{"formula": "AuInPd2", "sg": "Pmma", "xc": "HSE06 hybrid DFT", "theoretical bandgap energy [eV]": 0.00}
{"formula": "Br2Cl2Na2V", "sg": "Cmmm", "xc": "HSE06 hybrid DFT", "theoretical bandgap energy [eV]": 4.33}
{"formula": "MgNiO3", "sg": "R-3", "xc": "GW (G0W0@r²SCAN)", "theoretical bandgap energy [eV]": 2.53}
{"formula": "Ce3Pu2TaN6", "sg": "C2/m", "xc": "HSE06 hybrid DFT", "theoretical bandgap energy [eV]": 0.00}
{"formula": "BiNaRb2", "sg": "P63/mmc", "xc": "HSE06 hybrid DFT", "theoretical bandgap energy [eV]": 0.37}
{"formula": "CeHf3O8", "sg": "P-1", "xc": "HSE06 hybrid DFT", "theoretical bandgap energy [eV]": 3.93}
{"formula": "potassium thioarsenite (K3AsS3)", "sg": "P213", "xc": "HSE06 hybrid DFT", "theoretical bandgap energy [eV]": 3.59}
{"formula": "Cs3LaS6Y2", "sg": "C2/m", "xc": "HSE06 hybrid DFT", "theoretical bandgap energy [eV]": 3.16}